Formula; System; Functional; Remark; Result
the aqueous cleavage of the Ge-Ge bond of Ge(GeH3)F2-GeH3 (a cluster model of germanium) by HF2⁻; 3 further explicit waters, etchant at 1 mol/L, associative path; ωB97M-V/SMD//B3LYP-D4; this method missed its lab check; "electronic energy of the entrance-channel complex relative to the separated-reactant asymptote -44.4 kJ mol⁻¹; electronic energy of intermediate 1 (adduct) referenced to the infinitely separated reactants -49.6 kJ mol⁻¹; E_elec rel. to isolated reactants (2nd intermediate, bond broken, new group on centre) 48.0 kJ mol⁻¹; E(TS3) − E(separated reactants) for the step with 2 H transfers 56.4 kJ mol⁻¹; electronic energy ΔE of the product complex referenced to the free reactants -67.3 kJ mol⁻¹"
hydrolysis of the Ge-Ge bond in GeH(GeH3)2-GeH3 (a cluster model of germanium) in aqueous solution; +3 explicit H2O, pure H2O, direct, no adduct; ωB97M-V/SMD//B3LYP-D4; this method missed its lab check; "electronic energy of the entrance-channel complex relative to the separated-reactant asymptote -25.6 kJ mol⁻¹; electronic energy of the first intermediate relative to the separated reactants (with the bond broken and a new group on the center) 124.8 kJ/mol; TS2 electronic energy (H transfer, vs. free reactants) 127.1 kJ mol⁻¹; E_elec rel. to isolated reactants (2nd intermediate, bond broken, new group on centre) 121.0 kJ mol⁻¹; ΔE_el of the H-transfer transition state TS3 vs. separated reactants 122.3 kJ mol⁻¹; electronic energy ΔE of the product complex referenced to the free reactants 3.3 kJ mol⁻¹"
the aqueous cleavage of the Si-N bond of Si(OH)3-NHSi(OH)3 (a cluster model of silicon nitride) by OH⁻; 3 further explicit waters, etchant at 1 mol/L, associative path; ωB97M-V/SMD//B3LYP-D4; this method missed its lab check; "electronic energy of the entrance-channel complex relative to the separated-reactant asymptote -103.1 kJ mol⁻¹; electronic energy change from the isolated reactants to the first TS (silicon–oxygen bond formation and hydrogen transfer) -64.1 kJ mol⁻¹; electronic energy of intermediate 1 (adduct) referenced to the infinitely separated reactants -94.1 kJ mol⁻¹; TS2 electronic energy (H transfer, vs. free reactants) -50.6 kJ mol⁻¹; electronic energy of the second intermediate (adduct) relative to the isolated reactants -101.9 kJ mol⁻¹; ΔE_el of the Si–N bond-breaking transition state TS3 vs. separated reactants -95.8 kJ mol⁻¹"
the aqueous cleavage of the Si-O bond of Si(OH)-O at a corner of the cube Si8O12, whose other corners bear H (a cluster model of SiO2) by H3PO4; 3 further explicit waters, etchant at 1 mol/L, associative path; ωB97M-V/SMD//B3LYP-D4; this method missed its lab check; "electronic energy of the entrance-channel complex relative to the separated-reactant asymptote -51.4 kJ mol⁻¹; E_el(TS1, Si-O formation) − E_el(separated reactants) -11.5 kJ mol⁻¹; ΔE_elec of the intermediate (adduct) vs. separated reactants -12.3 kJ mol⁻¹; E_el(TS2, Si–O breaking and 2 H transfers) − E_el(separated reactants) 16.0 kJ mol⁻¹; electronic energy ΔE of the product complex referenced to the free reactants -37.2 kJ mol⁻¹"